{"compound": "ruthenium tetroxide", "space_group": "C2/c, monoclinic", "system": "at 6 GPa", "method": "r2SCAN+D3(BJ)", "hole mass (harmonic mean over directions) [m_e]": 1.544}
{"compound": "Na2TaNbO6", "space_group": "P4/mmm", "system": "-3% biaxial strain in the (001) plane", "method": "HSE06@PBE", "theoretical smallest direct gap [eV]": 3.972}